DFT results

DFT (r2SCAN) run on tetragonal Y2Ge2Bi (space group P4/mbm), neutral V_Y, cell size N_atoms = 30 finished: average DOS within approximately ±0.4 eV of the Fermi level = 0.431 states/eV per atom
HSE12s run on rhombohedral B13C2 (space group R-3m) finished: average DOS within approximately ±0.4 eV of the Fermi level = 0.190 states/eV per atom
r2SCAN+D4 run on tetragonal Ca2Ag4ZnGa3 (space group P-4m2), neutral V_Ca, cell size N_atoms = 30 finished: average DOS within approximately ±0.4 eV of the Fermi level = 0.437 states/eV per atom
DFT (LDA) run on C-type Yb2Si2O7, N_O (site 1 of 3), dopant: N, 7.14% finished: average DOS within approximately ±0.4 eV of the Fermi level = 0.243 states/eV per atom
AM05 run on tetragonal RhCu4 (space group I4/m), neutral V_Rh, cell size N_atoms = 30 finished: average DOS within approximately ±0.4 eV of the Fermi level = 0.559 states/eV per atom
hybrid DFT (HSE06) run on orthorhombic Y3Pd3Zn2Cd (space group Amm2) finished: average DOS within approximately ±0.4 eV of the Fermi level = 0.536 states/eV per atom
DFT (LDA) run on hexagonal MgCo6P4 (space group P-6m2), C_P (9-fold site), substituted fraction x = 1/12 finished: average DOS within approximately ±0.4 eV of the Fermi level = 0.591 states/eV per atom
hybrid DFT (HSE06) run on orthorhombic TiRuIrSn (space group Imm2) finished: average DOS within approximately ±0.4 eV of the Fermi level = 0.246 states/eV per atom
GAM run on monoclinic FeCo8Ni (space group Pm), Al_Fe, substituted fraction x = 1/4 finished: average DOS within approximately ±0.4 eV of the Fermi level = 0.973 states/eV per atom, spin polarization around the Fermi energy = -72.37 %, total magnetic moment per cell = 64.95 Bohr magnetons, maximum local spin moment = 2.659 Bohr magnetons
r2SCAN+rVV10 run on WPt9In2 (space group P4/mmm) finished: average DOS within approximately ±0.4 eV of the Fermi level = 0.483 states/eV per atom
DFT-PBEsol run on Ge3C2 (space group I-4m2), neutral C vacancy (site 1 of 2), 50-atom cell finished: average DOS within approximately ±0.4 eV of the Fermi level = 0.160 states/eV per atom
TM run on tetragonal LaZnGa3 (space group I4mm), Ge_Ga (5-fold site), substituted fraction x = 1/15 finished: average DOS within approximately ±0.4 eV of the Fermi level = 0.294 states/eV per atom
hybrid DFT (HSE06) run on PdCuSn4 (space group Fmmm), neutral Sn-on-Pd antisite, 24-atom cell (remark: doubtful) finished: average DOS within approximately ±0.4 eV of the Fermi level = 0.350 states/eV per atom
DFT-PBEsol run on Nb4WCr3N4 (space group Amm2), neutral Nb vacancy (site 2 of 3), 24-atom cell finished: average DOS within approximately ±0.4 eV of the Fermi level = 0.458 states/eV per atom
DFT (LDA) run on Ca2Pt3AgGe4 (space group P-4m2), neutral Pt-on-Ge antisite (site 1 of 3), 30-atom cell finished: average DOS within approximately ±0.4 eV of the Fermi level = 0.479 states/eV per atom
r2SCAN+rVV10 run on Zr2Fe3Ge (space group P63/mmc), neutral Zr-on-Fe antisite, 36-atom cell finished: average DOS within approximately ±0.4 eV of the Fermi level = 0.552 states/eV per atom, spin polarization around the Fermi energy = -4.54 %, total magnetic moment per cell = 24.21 Bohr magnetons, maximum local spin moment = 2.410 Bohr magnetons
DFT (r2SCAN) run on orthorhombic Si4CGe3 (space group Pmm2), Bi_Si (site 8 of 8), dopant: Bi, 12.5% finished: average DOS within approximately ±0.4 eV of the Fermi level = 0.204 states/eV per atom
DFT (r2SCAN) run on orthorhombic LaCoGe2Si (space group Fmm2) finished: average DOS within approximately ±0.4 eV of the Fermi level = 0.353 states/eV per atom, shear modulus (VRH average) = 65.42 GPa, isotropic Young's modulus in the Voigt–Reuss–Hill (VRH) scheme = 163.3 GPa, Hill-averaged Poisson ratio = 0.248, longitudinal wave speed c_L in a polycrystal = 5.333 km s⁻¹, v_t (polycrystal) = 3.088 km s⁻¹
DFT-PBEsol run on HfTi4NbN6 (space group P3m1), Sn substituting for Ti (site 1 of 4), 1 in 16 finished: average DOS within approximately ±0.4 eV of the Fermi level = 0.421 states/eV per atom
DFT (LDA) run on orthorhombic Ni5Al3 (space group Cmmm) finished: average DOS within approximately ±0.4 eV of the Fermi level = 0.435 states/eV per atom
vdW-DF-cx run on monoclinic Sr3Pt7Au2 (space group C2/m), Ag_Au, substituted fraction x = 1/6 finished: average DOS within approximately ±0.4 eV of the Fermi level = 0.512 states/eV per atom
hybrid DFT (HSE06) run on La6NiSn2 (space group Fm-3m), Zn substituting for Ni, 1 in 4 finished: average DOS within approximately ±0.4 eV of the Fermi level = 0.846 states/eV per atom
DFT (r2SCAN) run on tetragonal Ca2Ag4Zn3Al (space group P-4m2), neutral V_Zn (5-fold site), cell size N_atoms = 30 finished: average DOS within approximately ±0.4 eV of the Fermi level = 0.416 states/eV per atom
hybrid DFT (HSE06) run on hexagonal BaNi4Ga6 (space group P-6m2), neutral V_Ga (11-fold site), cell size N_atoms = 33 finished: average DOS within approximately ±0.4 eV of the Fermi level = 0.345 states/eV per atom
hybrid DFT (HSE06) run on NbIr (space group P4/mmm), Ni substituting for Nb, 1 in 16 finished: average DOS within approximately ±0.4 eV of the Fermi level = 0.525 states/eV per atom
DFT-PBEsol run on orthorhombic La2RuNi3As4 (space group C222) finished: average DOS within approximately ±0.4 eV of the Fermi level = 0.560 states/eV per atom
optB88-vdW run on monoclinic Y3Pd8Cu (space group Cm), neutral V_Pd (site 2 of 4), cell size N_atoms = 36 finished: average DOS within approximately ±0.4 eV of the Fermi level = 0.475 states/eV per atom
DFT (r2SCAN) run on trigonal Ti5NbCN5 (space group P3m1), neutral N_C, cell size N_atoms = 48 finished: average DOS within approximately ±0.4 eV of the Fermi level = 0.379 states/eV per atom
HISS run on tetragonal Hf5Co2Au (space group I4/mcm), Ga_Au, substituted fraction x = 1/4 finished: average DOS within approximately ±0.4 eV of the Fermi level = 0.610 states/eV per atom
DFT (r2SCAN) run on Ni2CuAl4 (space group C2/m), Fe substituting for Ni (site 2 of 2), 12.5% Fe (remark: doubtful) finished: average DOS within approximately ±0.4 eV of the Fermi level = 0.303 states/eV per atom, spin polarization around the Fermi energy = -1.01 %, total magnetic moment per cell = 1.573 Bohr magnetons, maximum local spin moment = 1.448 Bohr magnetons
DFT-PBEsol run on monoclinic Sn2Ge3C (space group Cm) finished: average DOS within approximately ±0.4 eV of the Fermi level = 0.168 states/eV per atom
DFT-PBEsol run on tetragonal Ni5PbAs (space group P4/mmm) finished: average DOS within approximately ±0.4 eV of the Fermi level = 0.559 states/eV per atom